DFT (PBEsol) run on monoclinic Co3Pt6Cu2Ni (space group No. 12) finished: energy of mixing from CoPt2Cu and CoPt2Ni in the R-3m structure = 6.543 meV/atom, Poisson's ratio (Hill average) = 0.309, longitudinal speed of sound in a polycrystal = 4.899 km/s, transverse speed of sound in a polycrystal = 2.573 km/s, elastic Debye temperature = 362.8 K